orthorhombic Fe2RbTe3 [#20], Mn at the Fe position, 1/8 substitution
functional: DFT-r2SCAN
spin polarization near the Fermi level: 2.53 %
total spin magnetic moment of the cell: 0.960 μB
largest on-site spin moment: 4.138 μB

hexagonal AuPSr [#187], (11-20) surface, slab thickness = 8.6 Å
functional: DFT (LDA)
remark: doubtful: it includes the strain energy of another functional's geometry
surface energy: 1.14 J/m^2

monoclinic Br5Li3Tl2 [#12], (010) surface, slab thickness = 6.3 Å
functional: HISS
E_vac − E_CBM: 2.68 eV

monoclinic Cu4La3Ru2 [#12], (110) surface, slab thickness = 7.8 Å
functional: DFT-PBEsol
work function φ: 3.25 eV